DFT results

When Ra₃SnSi₃Se (Cc) (start: r²SCAN) is calculated with G₀W₀@r2SCAN, the G0W0-corrected r2SCAN minimum direct band gap is 1.56 eV and the r2SCAN-based G0W0 direct–fundamental gap difference is 0.00 eV. We ran G₀W₀@r2SCAN on potassium magnesium zinc arsenide (K₂MgZnAs₂) (Ibam) (start: r²SCAN) and found that its G0W0-corrected r2SCAN minimum direct band gap is 2.01 eV and its r2SCAN-based G0W0 direct–fundamental gap difference is 0.04 eV. We ran G₀W₀@r2SCAN on smithsonite (ZnCO₃) (R3̄c) and found that its G0W0-corrected r2SCAN minimum direct band gap is 7.90 eV and its r2SCAN-based G0W0 direct–fundamental gap difference is 0.97 eV. When K5Mo4AsO16 (P-1) (start: r²SCAN) is calculated with G₀W₀@r2SCAN, the G0W0-corrected r2SCAN minimum direct band gap is 5.78 eV and the r2SCAN-based G0W0 direct–fundamental gap difference is 0.01 eV. When P₂O₅ (C2/c) is calculated with G₀W₀@r2SCAN, the G0W0-corrected r2SCAN minimum direct band gap is 8.43 eV and the r2SCAN-based G0W0 direct–fundamental gap difference is 0.07 eV. We ran G₀W₀@r2SCAN on thallium indium aluminum sulfide (Tl₄In₃AlS₈) (Cc) (start: r²SCAN) and found that its G0W0-corrected r2SCAN minimum direct band gap is 3.00 eV and its r2SCAN-based G0W0 direct–fundamental gap difference is 0.00 eV. When potassium scandium selenide (KScSe₂) (R3̄m) (start: r²SCAN) is calculated with G₀W₀@r2SCAN, the G0W0-corrected r2SCAN minimum direct band gap is 3.78 eV and the r2SCAN-based G0W0 direct–fundamental gap difference is 0.75 eV. When strontium neodymium gallium oxide (SrNdGaO₄) (Aem2) (start: r²SCAN) is calculated with G₀W₀@r2SCAN (remark: 4f levels left out), the G0W0-corrected r2SCAN minimum direct band gap is 5.94 eV and the r2SCAN-based G0W0 direct–fundamental gap difference is 0.10 eV. We ran G₀W₀@r2SCAN on Cd₂Sb₃I (C2/c) (start: r²SCAN) and found that its G0W0-corrected r2SCAN minimum direct band gap is 1.68 eV and its r2SCAN-based G0W0 direct–fundamental gap difference is 0.25 eV. We ran G₀W₀@r2SCAN on cubic K₂Sn₂O₃ (start: r²SCAN) and found that its G0W0-corrected r2SCAN minimum direct band gap is 2.53 eV and its r2SCAN-based G0W0 direct–fundamental gap difference is 0.05 eV. When HfGeO₄ (I4₁/amd) is calculated with G₀W₀@r2SCAN, the G0W0-corrected r2SCAN minimum direct band gap is 6.95 eV and the r2SCAN-based G0W0 direct–fundamental gap difference is 0.00 eV. We ran G₀W₀@r2SCAN on BiTeOF₇ (Cc) (start: r²SCAN) and found that its G0W0-corrected r2SCAN minimum direct band gap is 7.51 eV and its r2SCAN-based G0W0 direct–fundamental gap difference is 0.15 eV.